{"compound": "(SF3)(BF4) (trifluorosulfonium tetrafluoroborate)", "space_group": "P23", "system": "(100)-oriented surface", "method": "r²SCAN+rVV10", "ionization potential [eV]": 9.45}
{"compound": "CaPt3O6", "space_group": "Cmmm", "system": "temperature: 300", "method": "DFT (r2SCAN)", "lattice thermal conductivity along c at 300 K by the Boltzmann equation in r2SCAN [W/(m K)]": 50.54}
{"compound": "CuO (copper(II) oxide)", "space_group": "P4/mbm", "system": "temperature: 300", "method": "Boltzmann equation in PET-OMat, on a structure that the potential relaxed and DFT didn't", "mean lattice thermal conductivity at 300 K by the Boltzmann equation in a learned potential [W/(m K)]": 12.70, "lattice thermal conductivity in its best direction at 300 K by the Boltzmann equation in a learned potential [W/(m K)]": 19.86, "lattice thermal conductivity in its worst direction at 300 K by the Boltzmann equation in a learned potential [W/(m K)]": 9.11, "ratio of the best direction's lattice thermal conductivity to the worst's at 300 K by the Boltzmann equation in a learned potential": 2.18, "mean lattice thermal conductivity with one isotope of each element at 300 K by the Boltzmann equation in a learned potential [W/(m K)]": 12.86, "mean width of the phonons, as a share of their frequency, at 300 K by the Boltzmann equation in a learned potential [%]": 2.41, "lab value": "CuO (C2/c): thermal conductivity = 17.7 W/(m K) (ceramic, 311 K, bulk density 6.76 g/cm3)"}
{"compound": "CuAuAl2Te4", "space_group": "I-4", "system": "temperature: 300", "method": "DFT (r2SCAN)", "lattice thermal conductivity in its best direction at 300 K by the Boltzmann equation in r2SCAN [W/(m K)]": 1.35, "mean lattice thermal conductivity with one isotope of each element at 300 K by the Boltzmann equation in r2SCAN [W/(m K)]": 1.24, "share of the heat-carrying phonons' scattering that is by four-phonon collisions at 300 K by the Boltzmann equation in r2SCAN [%]": 28.1, "free path beyond which half of the heat is carried at 300 K by the Boltzmann equation in r2SCAN [nm]": 31.5, "lattice thermal conductivity along a at 300 K by the Boltzmann equation in r2SCAN [W/(m K)]": 1.35, "lattice thermal conductivity along b at 300 K by the Boltzmann equation in r2SCAN [W/(m K)]": 1.35}
{"compound": "Ti6CN5", "space_group": "C2/m", "method": "DFT (r2SCAN)", "phonon-limited resistivity at 300 K along the best direction in r2SCAN [μΩ cm]": 16.94}
{"compound": "Sc2Si4O11", "space_group": "C2/c", "method": "HSEsol", "formation energy [eV per atom]": -3.24}
{"compound": "PbGeAs2", "space_group": "I-42d", "method": "HSE06+D3", "density [g/cm³]": 7.30, "energy above competing phases [meV/atom]": 151}
{"compound": "orthorhombic Y2TiO5", "space_group": "Pnma", "method": "DFT (r2SCAN)", "formation energy [eV per atom]": -3.74}
{"compound": "K2HgTe", "space_group": "Fm-3m", "method": "r²SCAN+rVV10", "volume [Å³ per atom]": 34.4}
{"compound": "ZnMn4FeN6", "space_group": "C2/m", "system": "(20-1) surface", "method": "DFT (r2SCAN)", "surface energy [J/m²]": 0.89}
{"compound": "ZnPt3O7", "space_group": "R-3", "system": "temperature: 300, mass of: Pt, mass: 58.7", "method": "Boltzmann equation in r²SCAN, with Pt's mass set to 58.7", "share of the lattice thermal conductivity that is tunnelling between modes at 300 K by the Boltzmann equation in r2SCAN, with one element's mass changed [%]": 1.27, "share of the heat-carrying phonons' scattering that is by four-phonon collisions at 300 K by the Boltzmann equation in r2SCAN, with one element's mass changed [%]": 6.1, "free path beyond which half of the heat is carried at 300 K by the Boltzmann equation in r2SCAN, with one element's mass changed [nm]": 263.7, "lattice thermal conductivity along a at 300 K by the Boltzmann equation in r2SCAN, with one element's mass changed [W/(m K)]": 49.13, "lattice thermal conductivity along b at 300 K by the Boltzmann equation in r2SCAN, with one element's mass changed [W/(m K)]": 49.13, "lattice thermal conductivity along c at 300 K by the Boltzmann equation in r2SCAN, with one element's mass changed [W/(m K)]": 8.64}
{"compound": "LuCuMgTe3", "space_group": "R3m", "method": "DFT (r2SCAN)", "density [g/cm³]": 6.06, "energy above competing phases [meV/atom]": 50, "cohesive energy [eV/atom]": 3.76}